| formula | system | theory | remark | segregation energy from the fifth atomic layer to the top atomic layer (negative if favourable) [eV] | segregation energy from the fifth atomic layer to the second atomic layer (negative if favourable) [eV] | segregation energy from the fifth atomic layer to the third atomic layer (negative if favourable) [eV] | segregation energy from the fifth atomic layer to the fourth atomic layer (negative if favourable) [eV] |
|---|---|---|---|---|---|---|---|
| clean AlN(11-20) | neutral Sb atom on N's site, 1.07 nm² cell | RPBE//r2SCAN+rVV10 | r2SCAN+rVV10 missed its lab check; includes a rearrangement of the surface | -7.38 | -1.70 | -0.67 | -0.11 |